Calculations on a free-standing (101) film of 6 cation layers cut from tetragonal (P42/nmc) ZrO2 (indexed on a 3.6 × 3.6 × 5.2 Å cell, bare, doped with 1 Nb for Zr and 1 N for O per 45 Å² cell, dopants in the second cation layer) with one-shot HSE06 on r²SCAN+rVV10 orbitals and geometries (remark: not checked against measurements) yield a Nb solution energy with monoclinic NbON as source and monoclinic ZrO2 as sink of 0.413 eV per Nb.